Calculated properties

Compound & Space group & System & Functional & Remark & Result \\
\hline
Ti2CN & P3m1 & Hf at the Ti position (site 6 of 6), on 1 of 24 sublattice sites & DFT-HSE06 & - & density of states N(E) averaged over approximately EF ± 0.4 eV 0.241 states/eV per atom \\
Rh7Ba3B2 & C2/m & neutral B monovacancy, 36-atom host supercell & rev-vdW-DF2 & - & density of states N(E) averaged over approximately EF ± 0.4 eV 1.073 states/eV per atom \\
SnGaAuZr & Pmmm & - & DFT-r2SCAN & - & density of states N(E) averaged over approximately EF ± 0.4 eV 0.415 states/eV per atom \\
PtCo5Rh2Ru2 & C2/m & - & DFT-r2SCAN & - & density of states N(E) averaged over approximately EF ± 0.4 eV 1.056 states/eV per atom; spin polarisation near the Fermi level -33.53 %; largest local spin magnetic moment μ_spin 2.084 μB \\
TaNbV2O6 & R3 & - & DFT-PBEsol & - & density of states N(E) averaged over approximately EF ± 0.4 eV 0.431 states/eV per atom; spin polarisation near the Fermi level -3.86 %; largest local spin magnetic moment μ_spin 1.470 μB \\
Ni5InP & P4/mmm & - & DFT-r2SCAN & doubtful: the average over energy may be far from the value at the Fermi level itself, and can even change the other way & density of states N(E) averaged over approximately EF ± 0.4 eV 0.385 states/eV per atom \\
CaCoMnGe2 & I-4m2 & Si substituting for Ge, 1 in 10 & DFT-r2SCAN & doubtful & density of states N(E) averaged over approximately EF ± 0.4 eV 0.407 states/eV per atom; spin polarisation near the Fermi level 10.38 %; total spin moment per cell 11.69 μB; largest local spin magnetic moment μ_spin 3.488 μB \\
tetragonal Cr2B & - & Cl at the B position, on 1 of 8 sublattice sites & SG4 & - & density of states N(E) averaged over approximately EF ± 0.4 eV 0.871 states/eV per atom \\
L12 Rh3Ta & - & - & MS1 & - & density of states N(E) averaged over approximately EF ± 0.4 eV 0.459 states/eV per atom \\
Sc2LaMg9 & C2/m & neutral Sc monovacancy, 36-atom host supercell & DFT-r2SCAN & - & density of states N(E) averaged over approximately EF ± 0.4 eV 0.780 states/eV per atom \\
FeZrScSi2 & C2/m & - & DFT-r2SCAN & - & density of states N(E) averaged over approximately EF ± 0.4 eV 0.609 states/eV per atom \\
NbHf2Ge & P4/mmm & neutral Ge-on-Hf antisite, 32-atom host supercell & AM05 & - & density of states N(E) averaged over approximately EF ± 0.4 eV 0.806 states/eV per atom \\
Pd2CuSn & P4/mmm & Pb substituting for Sn, 25% Pb & DFT-PBEsol & - & density of states N(E) averaged over approximately EF ± 0.4 eV 0.393 states/eV per atom \\
NbTi3C2N2 & Pm & Sb at the Nb position (next to 4 C and 2 N), on 1 of 4 sublattice sites & DFT-PBEsol & - & density of states N(E) averaged over approximately EF ± 0.4 eV 0.360 states/eV per atom \\
Ni3Co3Fe & P63/m & neutral Co monovacancy, 28-atom host supercell & HSE12s & doubtful: the cells may be in different spin or electronic states, so their differences needn't come from the stated change & density of states N(E) averaged over approximately EF ± 0.4 eV 0.234 states/eV per atom; spin polarisation near the Fermi level -10.25 %; total spin moment per cell 47.22 μB; largest local spin magnetic moment μ_spin 3.490 μB \\
Ir2DySi2 & I4/mmm & neutral Ir monovacancy, 25-atom host supercell & TASK & - & density of states N(E) averaged over approximately EF ± 0.4 eV 0.612 states/eV per atom; spin polarisation near the Fermi level -51.44 %; total spin moment per cell 24.8 μB; largest local spin magnetic moment μ_spin 4.739 μB \\
CuAu3Ba2 & Fmmm & neutral H interstitial, 36-atom host supercell & BEEF-vdW & - & density of states N(E) averaged over approximately EF ± 0.4 eV 0.367 states/eV per atom \\
AlGa2Pt2 & P-3m1 & Si at the Ga position, on 1 of 18 sublattice sites & r2SCAN-L & - & density of states N(E) averaged over approximately EF ± 0.4 eV 0.199 states/eV per atom \\
NbTiGe & P-62m & neutral Nb monovacancy, 27-atom host supercell & DFT-HSE06 & - & density of states N(E) averaged over approximately EF ± 0.4 eV 0.367 states/eV per atom \\
Ru3WGe4 & R3 & neutral Ru-on-W antisite, 32-atom host supercell & DFT-r2SCAN & - & density of states N(E) averaged over approximately EF ± 0.4 eV 0.570 states/eV per atom \\
Y4N3 & Pm-3m & O at the N position, on 1 of 24 sublattice sites & r2SCAN+D3(BJ)-ATM & doubtful & density of states N(E) averaged over approximately EF ± 0.4 eV 0.342 states/eV per atom \\
KCd4As3 & R-3m & neutral K vacancy, 32-atom cell & DFT-HSE06 & - & density of states N(E) averaged over approximately EF ± 0.4 eV 0.189 states/eV per atom \\
Sn2TiS2TeSe3 & Cm & - & rev-vdW-DF2 & - & density of states N(E) averaged over approximately EF ± 0.4 eV 0.302 states/eV per atom \\
Co3Ga2Ge & Cmmm & - & DFT (LDA) & - & density of states N(E) averaged over approximately EF ± 0.4 eV 0.678 states/eV per atom; spin polarisation near the Fermi level 7.51 %; largest local spin magnetic moment μ_spin 0.427 μB \\